First-principles data

## tetragonal (P42/nmc) HfO2 with Sn on 25% of the cation sites, stress-free, one quasi-random Hf24Sn8O64 cell
r²SCAN results
remark: not checked against measurements; the tetragonal cell is distorted, and is tetragonal only on average
one third of the trace of the optical dielectric tensor: 4.58

## monoclinic (P21/c) HfO2 with La on 6.25% and Sc on 6.25% of cation sites and compensating vacancies on 3.12% of O sites, zero stress, one Hf28La2Sc2O62 special quasirandom structure (SQS)
r²SCAN results
remark: not checked against measurements
one third of the trace of the optical dielectric tensor: 4.49

## tetragonal (P42/nmc) ZrO2 with Sc on 12.5% of the cation sites and compensating vacancies on 3.12% of the O sites, stress-free, one quasi-random Zr28Sc4O62 cell
PBEsol results
remark: not checked against measurements
one third of the trace of the optical dielectric tensor: 5.48

## monoclinic (P21/c) ZrO2 with Sn on 25% of the cation sites, stress-free, one quasi-random Zr24Sn8O64 cell
r²SCAN results
remark: not checked against measurements
one third of the trace of the optical dielectric tensor: 4.71

## yttrium and niobium co-doped tetragonal-phase HfO2 (P42/nmc), at 6.25% and 6.25% of cation sites, respectively, in-plane lattice fixed to the polar phase's (001) plane at -2% biaxial strain, most stable orientation of this phase, one Hf28Y2Nb2O64 special quasirandom structure
LDA results
remark: not checked against measurements; the tetragonal cell is distorted, and is tetragonal only on average
one third of the trace of the optical dielectric tensor: 5.21

## yttrium and tantalum co-doped tetragonal-phase HfO2 (P42/nmc), at 6.25% and 6.25% of cation sites, respectively, zero stress, one Hf28Y2Ta2O64 special quasirandom structure (SQS)
PBEsol results
remark: not checked against measurements; the tetragonal cell is distorted, and is tetragonal only on average
one third of the trace of the optical dielectric tensor: 5.18

## polar orthorhombic (Pca21) Hf0.5Zr0.5O2 with Si on 6.25% of the cation sites, (111) film at -2% biaxial strain, one quasi-random Hf15Zr15Si2O64 cell
r²SCAN+rVV10 results
remark: not checked against measurements
one third of the trace of the optical dielectric tensor: 4.80

## tetragonal (P42/nmc) Hf0.5Zr0.5O2 with Sc on 6.25% of the cation sites and compensating vacancies on 1.56% of the O sites, clamped to the polar phase's (111) plane at 0% biaxial strain, in its own lowest orientation, one quasi-random Hf15Zr15Sc2O63 cell
PBEsol results
remark: not checked against measurements
one third of the trace of the optical dielectric tensor: 5.34

## tetragonal (P42/nmc) HfO2 with Sb on 18.8% of the cation sites and compensating vacancies on 4.69% of the O sites, stress-free, one quasi-random Hf26Sb6O61 cell
r²SCAN results
remark: not checked against measurements; the tetragonal cell is distorted, and is tetragonal only on average
one third of the trace of the optical dielectric tensor: 4.95

## tetragonal (P42/nmc) phase of HfO2 with cation-site Y on 6.25% of cation sites and anion-site F on 3.12% of anion sites, zero stress, one Hf30Y2O62F2 special quasirandom structure (SQS)
r²SCAN+rVV10 results
remark: not checked against measurements; the tetragonal cell is distorted, and is tetragonal only on average; the cell is held, and may deform if free; the atoms moved further after the cell was relaxed, which leaves some stress
one third of the trace of the optical dielectric tensor: 4.63

## Co-doped m-HfO2 (P21/c), 3.12 cat% Co, with 1.56% compensating O vacancies, zero stress, one Hf31CoO63 special quasirandom structure (SQS)
r²SCAN results
remark: not checked against measurements
one third of the trace of the optical dielectric tensor: 4.54